{"formula": "La2Fe5Si4", "sg": "Fmmm", "xc": "r2SCAN + SOC", "mL(La) with spins along the a direction [Bohr magnetons]": -0.001, "orbital moment of La for c-axis magnetisation [Bohr magnetons]": 0.003}
{"formula": "Ni5Pt", "sg": "Cm", "xc": "r2SCAN + SOC", "mL(Pt) with the spin axis along [1 0 0.59] [Bohr magnetons]": 0.082, "mL(Pt) with the spin axis along [−0.07 0 1] [Bohr magnetons]": 0.090}
{"formula": "C12H12GdNaO12", "sg": "C2221", "xc": "r2SCAN + SOC", "m_orb(Gd) for M ∥ b [Bohr magnetons]": 0.015, "orbital moment of Gd for c-axis magnetisation [Bohr magnetons]": 0.014}
{"formula": "YMn2B2", "sg": "C2/c", "xc": "r2SCAN + SOC", "m_orb(Mn) for M ∥ b [Bohr magnetons]": 0.013, "mL(Mn) with the spin axis along [1 0 −0.47] [Bohr magnetons]": 0.010}